an O vacancy near the interface of Al2O3 on In-terminated InAs(001), 0.2 Å into the InAs from interface 2, the lower cation-terminated (001) face of InAs against Al2O3, at a site bonded to 1 Al + 2 In by TASK (remark: one site in one model; shallow levels aren't counted; includes a wider rearrangement of the stack) => stable charge across the gap of InAs 2 e